Computed values

Formula	Space group	Method	Remark	Result
SrYNi2P2	P-3m1	r2SCAN	metallic, and in good metals electrons carry most of the heat	bulk modulus divided by modulus of rigidity 1.88; longitudinal speed of sound 5.76 km s⁻¹; shear-wave speed cs 3.21 km s⁻¹; Debye-averaged speed of sound 3.57 km s⁻¹; characteristic Debye temperature Θ 404 K; theoretical minimum κL 0.98 W/(m·K)
Ca2Rh5SiB2	P4/mbm	r2SCAN	-	Drude plasma energy ħΩ_p 3.13 eV; root-mean-square Fermi velocity 4.56 ×10⁵ m/s; bulk resistivity × electron mean free path 25.7 ×10⁻¹⁶ Ω m²; minimum plasma frequency 2.72 eV; largest intraband plasma frequency 3.31 eV; electrical resistivity times electron mean free path (ρ·λ) for transport along the best axis 23.1 ×10⁻¹⁶ Ω m²
Sr3LaAu4	Im-3m	r2SCAN	-	real part ε1 of the complex permittivity for 633 nm light -9.1; dielectric loss factor ε″ at 633 nm wavelength 4.7
Rb4SiO4 (rubidium orthosilicate)	P-1	HSE06	-	calculated smallest valence-to-conduction band separation at the same k-point 4.24 eV; calculated band gap including spin-orbit coupling 4.18 eV